First-principles data

amorphous InGaZnO4 of low density (5.53 g/cm³), Zn atom (bonded to 4 O; 3.61 Å from the defect) at interstitial H (charge -1; as H on metal; nearest metals Zn at 1.7 Å, Zn at 1.9 Å, Zn at 2.1 Å, Ga at 2.7 Å and Zn at 2.7 Å)
functional: DFT-r2SCAN
remark: such values missed their lab check; a learned potential made the glass; usually not the lowest form at this charge
quadrupole coupling C_Q of ⁶⁷Zn: 30.4 MHz
field-gradient asymmetry η: 0.36

a Si dangling bond (backed by three Si) near the interface of HfO2/nitrided SiO2 on Si(001), 1.1 Å into the Si from interface 1, the upper (001) face of Si against SiO2, Fermi level at the VBM of Si, against H2 molecules
functional: HISS
remark: one site in one model; not checked against measurements
formation energy from the H-passivated site (charge +1): 0.23 eV
formation energy from the H-passivated site (charge 0): 0.79 eV
formation energy from the H-passivated site (charge -1): 1.84 eV

GaN (P63mc) with Zn on 2.08% of the Ga sites (9.2×10²⁰ cm⁻³), periodic array of neutral dopants, at the undoped r2SCAN lattice, no spin-orbit coupling
functional: TASK on r2SCAN geometries
remark: not checked against measurements
number of free holes per dopant: 1

the gas-phase ion-pair formation e⁻ + SI2 → SI⁺ + I⁻ + e⁻
functional: CCSD(T)//ωB97X-D3(BJ)
remark: not checked against measurements
thermochemical threshold energy at 0 K: 7.59 eV

substitutional Al on the Sn site in freestanding 1T-SnSe2 monolayer
functional: r2SCAN+rVV10
most stable charge with Fermi level in mid gap: -1 e

amorphous multicomponent oxide with In, Ga and Zn cations in a mole ratio of 2:3:1, O atom (bonded to 1 In and 2 Ga; 3.87 Å from the defect) at interstitial H (charge -1; as a hydroxyl; nearest metals Zn at 2.4 Å, In at 2.5 Å, In at 2.5 Å, In at 2.6 Å and In at 2.9 Å)
functional: HSE06 on r2SCAN geometries
remark: such values missed their lab check; a learned potential made the glass; metals trap two of the electrons, and in HSE06 such forms are almost never as stable as charge +1; includes a lasting rearrangement of the glass
quadrupole coupling C_Q of ¹⁷O: 5.97 MHz

one additional O atom incorporated in an amorphous Ta50C25N25 matrix, mean over cells, most stable site half filled in equilibrium with ideal triplet O2 gas
functional: DFT-r2SCAN
remark: not checked against measurements; a most stable site has a host atom moved to another place, and a lower one may have been missed; a learned potential made the glass
log10 of the gas pressure in bar (25 °C): -121.6
log10 of the gas pressure in bar (100 °C): -95.3
log10 of the gas pressure in bar (400 °C): -48.6

amorphous sp²-BN, one NH3 molecule, one cell's bottleneck, TS, ring atoms: 8 B + 8 N, center to nearest atom of undisturbed glass: 1.71 Å, shortest contact: H–B 1.95 Å
functional: r2SCAN+rVV10
remark: the glass is a bond-switching model; for the intact gas, which may also react with the glass; a lower path may be missing
harmonic wavenumber of the guest with the glass held still (highest mode): 3600 cm-1
harmonic wavenumber of the guest with the glass held still (2nd highest mode): 3570 cm-1
harmonic wavenumber of the guest with the glass held still (3rd highest mode): 3460 cm-1
harmonic wavenumber of the guest with the glass held still (4th highest mode): 1700 cm-1
harmonic wavenumber of the guest with the glass held still (5th highest mode): 1660 cm-1
harmonic wavenumber of the guest with the glass held still (6th highest mode): 1140 cm-1

amorphous multicomponent oxide with In, Ga and Zn cations in a mole ratio of 1:3:2, In atom (neighbours O at 2.08, 2.11, 2.11, 2.14, 2.26 and 2.27 Å; nearest metal Ga at 3.08 Å; 5.13 Å from the defect) at an O vacancy holding one H (charge 0; as H on metal; the missing O was bonded to 1 In, 1 Ga and 1 Zn; nearest metals Zn at 1.8 Å, Ga at 1.8 Å, In at 2.5 Å, Ga at 3.1 Å and Zn at 3.2 Å)
functional: DFT-r2SCAN
remark: a learned potential made the glass; this form is never the stable one in HSE06
net s spin on the atom (in its PAW sphere): 0.003 electrons
net p spin on the atom (in its PAW sphere): 0.002 electrons
net d spin on the atom (in its PAW sphere): 0.002 electrons

GaMe3 adsorbed on hydroxylated α-Al2O3(0001), with 15.3 bridging OH per nm², adsorbed as the whole molecule, 0.73 per square nanometre
functional: RPA@PBEsol//r2SCAN+rVV10
remark: not checked against measurements
adsorption energy (negative if bound): -0.89 eV

surface step CCHCHCHCCH2CH2CHO* + O* → CCHCHCHCCH2CH2CO* + OH* on the (111) face of rhodium
functional: harmonic transition-state theory on optB88-vdW//rev-vdW-DF2
remark: the same calculation in rev-vdW-DF2 missed its lab check on barriers
log10 of the forward rate constant in s⁻¹ (200 °C, per site at unit coverages): 4.3
log10 of the forward rate constant in s⁻¹ (300 °C, per site at unit coverages): 5.9
log10 of the forward rate constant in s⁻¹ (400 °C, per site at unit coverages): 7.1
log10 of the backward rate constant in s⁻¹ (300 °C, per site at unit coverages): 1.9

ZrSiO4 with an amorphous structure, reaction Si-O + H2O → Si-OH + H-O of one molecule with one Si-O bond, at one 1.62 Å bond selected for low product energy, attacked Si coordinated by 4 O, leaving O by 1 Si and 2 Zr, its other bonds at 90° and 171° to the breaking bond
functional: r2SCAN+rVV10
remark: a learned potential made the glass; the attacked bond doesn't fully break
theoretical gap of the cell at Γ (in the product): 4.30 eV

[Ru(CH3N5)(OH)2(H2O)3]⁺ dissolved in water, octahedral, doublet, ligand bound by 1 ring N, protonated at ring N; ligand, in any protonation state: 5-aminotetrazolate
functional: ωB97M-V/SMD//B3LYP-D4 with no outer waters
Wiberg bond order from Ru to the ligand's ring N: 0.45
lowest Wiberg bond order from Ru to hydroxide: 0.64
highest Wiberg bond order from Ru to hydroxide: 0.70
lowest Wiberg bond order from Ru to water: 0.25
highest Wiberg bond order from Ru to water: 0.26

Σ13 (001) twist grain boundary in fcc Cu
functional: RPBE
remark: not checked against measurements
work of separation: 1.92 J/m²

pair of neutral F and Na atoms in vacuum, collision treated classically, repulsive wall only, lowest state found, as a function of relative translational energy
functional: scalar-relativistic CCSD(T)
remark: not checked against measurements
momentum-transfer cross section (at 100 eV): 1.89 Å²
momentum-transfer cross section (at 300 eV): 0.931 Å²
momentum-transfer cross section (at 1000 eV): 0.407 Å²
momentum-transfer cross section (at 3000 eV): 0.156 Å²

amorphous SiO2 with 4.1 OH/nm², reaction O-H* + Ru(chd)(CO)3 → O-Ru(CO)3(chd·H)* (Ru(chd)(CO)3 = tricarbonyl(1,3-cyclohexadiene)ruthenium) at a full inhibitor layer of acetic acid (bound by AcOH + OH* → C2H3O2* + H2O; 3.4 per nm²), less one molecule per cell,, 1.45 nm² of surface per supercell
functional: r2SCAN+rVV10
remark: an unconfirmed saddle; one patch of a glass that a learned potential made; the slab has a lower form
Bader charge of the reacting O atom at the transition state: -1.54 e
Bader charge of the reacting H atom at the transition state: 0.10 e
Bader charge of the reacting Ru atom at the transition state: 1.00 e
Bader charge of the reacting C atom at the transition state: -0.03 e

bare Si(100), with buckled dimers (p(2×2)), surface Si atom (bonded to 3 Si, and to B of the adsorbate; 0.2 Å below the adsorbate-free surface's top heavy atom) beside reacted B2H6 (rearranged), coverage 0.85 per nm²
functional: r2SCAN ΔSCF on r2SCAN+rVV10 geometries
remark: its lab check passed, but had no case like this; other products may be lower
core-level Si 2p3/2 binding energy (from the vacuum level of the adsorbate-free surface, calibrated to one measured line): 104.09 eV
core-level Si 2p3/2 binding-energy shift (relative to the substrate's own line): -0.16 eV
initial-state part of the Si 2p3/2 shift (relative to the substrate's own line): -0.32 eV
final-state (screening) part of the Si 2p3/2 shift (relative to the substrate's own line): 0.16 eV

Y-substituted polar orthorhombic Hf0.5Zr0.5O2 with Y on 6.25% of cation sites and 1.56% of the O sites vacant to compensate it, uniform switching through the tetragonal structure, (111) film, ε_biax = -2%, one quasirandom Hf15Zr15Y2O63 cell
functional: DFT-PBEsol
remark: not checked against measurements
switching barrier: 41.2 meV per formula unit
energy of the reversed state relative to the start, with the dopants left in place: 18.3 meV per formula unit
spontaneous polarization (half the charge switched along c): 52.2 μC/cm²

Si (Fd-3m) with In on 1.56% of the Si sites (7.7×10²⁰ cm⁻³), periodic array of neutral dopants, at the undoped r2SCAN lattice, no spin-orbit coupling
functional: TASK on r2SCAN geometries
remark: the same calculation in HSE06 missed its lab check
optical effective mass (undoped host with as many holes in rigid bands): 0.332 m_e
unscreened plasma energy (undoped host with as many holes in rigid bands): 1.79 eV

polar orthorhombic (Pca21) ZrO2 with In on 6.25% of the cation sites and compensating vacancies on 1.56% of the O sites, stress-free, one quasi-random Zr30In2O63 cell, uniform polarization reversal with the polar and spacer layers swapping roles
functional: r2SCAN+rVV10
mean travel of the anions relative to the cations: 0.545 Å
effective charge of an anion over its travel: -1.96 e

gas-phase reaction GaH2Br → GaH2 + Br
functional: a collision-limit estimate on ωB97M-V//PBE0-D3(BJ)
remark: not checked against measurements
log10 of an upper bound on the high-pressure rate constant in s⁻¹ (200 °C): -25.4
log10 of an upper bound on the high-pressure rate constant in s⁻¹ (300 °C): -18.2
log10 of an upper bound on the high-pressure rate constant in s⁻¹ (400 °C): -13.1

CH3CH2C* dissociation to CH3CHC* + H* on the Al3Sc(111) surface exposing both Al and Sc
functional: optB88-vdW//rev-vdW-DF2
remark: not checked against measurements
reaction energy (each species adsorbed separately): -0.30 eV

a shorted capacitor of monoclinic (P21/c) ZrO2 (001) between W(110) electrodes, 8 cation planes thick, clamped to the polar phase's lattice, twofold axis a along the polar phase's long axis, bcc W strained to fit the film, abrupt single-domain model
functional: PBEsol on r2SCAN+rVV10 geometries
remark: not checked against measurements
out-of-plane electric field in the film (magnitude): 0.0 MV/cm

HF2⁻-induced splitting of the Si–N bond of the water-solvated silicon nitride cluster Si(NH2)3-NH2, 3 additional explicit water molecules, 1 M etchant, associative pathway, not the lowest path found
functional: ωB97M-V/C-PCM//B3LYP-D4
remark: this method missed its lab check; ωB97M-V's Si-N barriers are far below those from measured etch rates
Gibbs energy barrier at 25 °C (largest rise from the reactants or any minimum reached first): 58.5 kJ/mol